With HSE06 hybrid DFT, we obtain for a Cu interstitial adjacent to Sn at the Hf position in baddeleyite-type HfO$_{2}$ (charge 0, spin 1/2, about C1 symmetry, nucleus: Sn with 5 O at 2.03 to 2.21 Å and 1 Cu at 2.45 Å, part of the defect and with the most spin) (remark: this charge is never the stable one) a net spin within the atom's Voronoi cell of 0.354 electrons, an atomic s spin population ρ$_{s}$ (PAW sphere) of 0.416 electrons, a local p-channel spin population (PAW-sphere projection) of 0.065 electrons, an atomic d spin population ρ$_{d}$ (PAW sphere) of -0.001 electrons and a N$_{f}$↑ − N$_{f}$↓ in the atom's PAW sphere of 0.001 electrons.

With PBEsol on HSE06 geometries, we obtain for Ti at the Si position adjacent to Be at the Si position in 4H-SiC (space group P6$_{3}$mc, hexagonal) (4H polytype, charge 0, spin 1, on the hexagonal site of Si and the quasi-cubic site of Si, about Cs symmetry, nucleus: Ti with 4 C at 1.99 to 2.06 Å, part of the defect, 4.33 Å from the atom with the most spin) a net spin within the atom's Voronoi cell of 0.098 electrons.